DFT results

r²SCAN run on monoclinic FeAsP (P2/m) finished: average volume of iron atoms by Bader partitioning = 10.1 Å^3, average volume of arsenic atoms by Bader partitioning = 15.9 Å^3, average volume of phosphorus atoms by Bader partitioning = 15.4 Å^3
r²SCAN run on CePaTi2O8 (I-4) finished: convex hull distance ΔE_hull = 53 meV per atom, cohesive energy of the solid = 7.13 eV atom⁻¹, crystal density = 6.57 g/cm3, heat of formation with spin-orbit effects included = -3.603 eV atom⁻¹
r²SCAN run on TaW8 (I4/mmm) finished: per-atom electron population of the occupied Ta(5d) states = 4.0, tantalum 5d band centre (filled states only, Fermi level at zero) = -2.75 eV, per-atom electron population of the occupied W(5d) states = 4.9, tungsten 5d band centre (filled states only, Fermi level at zero) = -3.03 eV
r²SCAN run on monoclinic palladium gold antimonide (Pd4AuSb) (C2/m) finished: per-atom electron population of the occupied Pd(4d) states = 9.4, palladium 4d band centre (filled states only, Fermi level at zero) = -2.67 eV, per-atom electron population of the occupied Au(5d) states = 9.7, gold 5d band centre (filled states only, Fermi level at zero) = -4.52 eV, per-atom electron population of the occupied Sb(5s) states = 1.6, antimony 5s band centre (filled states only, Fermi level at zero) = -10.16 eV